Simulation summary

| Crystal | Space group | Case | Theory | Remark | Result | measured |
|---|---|---|---|---|---|---|
| Nb6IrSn | Pm-3 | - | r²SCAN | - | lattice constant a 5.222 Å; density 10.13 g/cm³; mean distance to the nearest neighbour 2.627 Å | - |
| MgSSeZn | R3m, rhombohedral | - | HISS | - | theoretical band gap 3.2 eV | - |
| Ba2SrInN | P4/mmm | - | GGA-PBEsol | - | bulk modulus 34 GPa | - |
| GaIn4P2Sb3 | R3m, rhombohedral | -2% biaxial strain parallel to (0001) | TM | - | volume 29 Å³/atom | - |
| AgCdIn2Pt2 | P-4m2, tetragonal | - | PET-OMAD-S (machine-learned potential) | - | volume 21 Å³/atom | - |
| BiCuOS | P4/nmm, tetragonal | - | evGW@r2SCAN | - | theoretical smallest direct gap 1.127 eV | band gap = 1.07 eV (approximate) |
| Li2GaBS4 | I-4 | - | HSE | - | theoretical smallest direct gap 4.042 eV | - |
| Ba3Sr3As4P2 | P-62m | - | r²SCAN | - | hole mass (harmonic mean over directions) 0.677 m_e; shear modulus (Hill average) 22.51 GPa; Young's modulus (Hill average) 57.00 GPa; elastic constant C11 67.17 GPa; elastic constant C12 28.40 GPa | - |
| Ti3Co4Zn | R-3m | - | GGA-PBEsol | - | volume 12 Å³/atom | - |
| Pt3Rh | P4/mmm, tetragonal | - | r²SCAN | - | bulk modulus 275 GPa | - |
| Cu5Nb | Cmmm, orthorhombic | - | GGA-PBEsol | - | density of states within about 0.2 eV of the Fermi level 0.399 states/eV per atom | - |
| O4SiSn | I-4, tetragonal | +4.5% biaxial strain parallel to (001) | r²SCAN | - | volume 19 Å³/atom | - |
| CdHgMn2Te4 | P3m1, trigonal | at the lattice parameters of CdHgZn2Te4 | GGA-PBEsol | - | density of states within about 0.2 eV of the Fermi level 0.316 states/eV per atom; spin polarisation near the Fermi level -73.62 %; largest spin moment on one atom 4.356 μB | - |
| Ba4PoTe3 | Pm-3m, cubic | +2.4% biaxial strain parallel to (001) | r²SCAN | - | volume 47 Å³/atom | - |
| Nb4Pt | Fmmm, orthorhombic | at the lattice parameters of Nb4Ni | r²SCAN | - | theoretical band gap 0.0 eV | - |
| AlBiO4 | Cmmm, orthorhombic | - | GGA-PBEsol | - | lowest optical phonon at the zone centre (negative if imaginary) 103.8 cm⁻¹ | - |
| cubic NZr | - | uniaxial [111] strain of +1.5% | vdW-DF3-opt1 | - | density of states within about 0.2 eV of the Fermi level 0.332 states/eV per atom; mean Fermi velocity 10.01 10⁵ m/s; energy relative to the unstrained cell 2.577 meV/atom; uniaxial stress, positive in tension 4.728 GPa | - |
| Ga2SeSi | I-42d, tetragonal | - | SevenNet-l3i5 (machine-learned potential) | - | bulk modulus 61 GPa | - |
| CdMgS2 | P3m1, trigonal | uniaxial [1-100] strain of -2% | CHGNet 0.3.0+D3(BJ) (machine-learned potential) | without LO-TO splitting | highest zone-center phonon frequency 267 cm-1 | - |
| Sr6S5Se | C2/m | - | MACE-MPA-0 (machine-learned potential) | - | shear modulus (Hill average) 31.53 GPa; Young's modulus (Hill average) 77.11 GPa; Poisson's ratio (Hill average) 0.223; longitudinal speed of sound in a polycrystal 4.871 km/s; transverse speed of sound in a polycrystal 2.909 km/s; elastic Debye temperature 314.1 K | - |
| HgMg3O4 | P-43m, cubic | - | r²SCAN | - | density 5.345 g/cm³; mean distance to the nearest neighbour 2.017 Å; lattice constant a 4.716 Å; mean distance from the Hg site to its 4 nearest neighbours 2.240 Å | - |
| Ag3LaSi | Cm, monoclinic | at the lattice parameters of LaAg3Ga | rev-vdW-DF2 | - | density of states within about 0.2 eV of the Fermi level 0.424 states/eV per atom | - |
| MgTe3Zn2 | Cmc2_1, orthorhombic | - | SevenNet-l3i5 (machine-learned potential) | - | volume 31 Å³/atom | - |
| MgZn3Se4 | P-43m | - | PBEsol+D3 | - | volume 23 Å³/atom | - |
| BaNiSe3 | P6_3/mmc, hexagonal | - | PET-OMAD-S (machine-learned potential) | without LO-TO splitting | highest zone-center phonon frequency 253 cm-1 | - |
| B2Ta | Pmmn, orthorhombic | - | r²SCAN | - | formation energy -0.3 eV/atom | B2Ta (P6/mmm): formation enthalpy = -0.726 eV/atom |
| Ga3Mg2SiY6 | I4mm, tetragonal | -1.6% biaxial strain parallel to (001) | HISS | - | theoretical band gap 0.0 eV | - |
| AuMgZnZr | F-43m, cubic | - | PBEsol+SOC | - | density of states within about 0.2 eV of the Fermi level 0.397 states/eV per atom; mean Fermi velocity 5.662 10⁵ m/s | - |
| Ba3NiO4 | R-3c, rhombohedral | - | r²SCAN | - | lowest optical phonon at the zone centre (negative if imaginary) -379.6 cm⁻¹ | - |
| PbS4TeZn4 | R3m, rhombohedral | at the lattice parameters of CdZn4S4Te | HSE | - | theoretical smallest direct gap 1.407 eV | - |
| zinc-blende BrCu | - | - | GGA-PBEsol | - | shear modulus (Hill average) 12.30 GPa; Young's modulus (Hill average) 34.30 GPa; elastic constant C11 63.06 GPa; elastic constant C12 49.85 GPa; elastic constant C44 18.62 GPa; Poisson's ratio (Hill average) 0.395 | C11 = 43.5 GPa, C12 = 34.9 GPa, C44 = 14.7 GPa |
| Cd2AsI | I-42d | - | HISS | - | bulk modulus 33 GPa | - |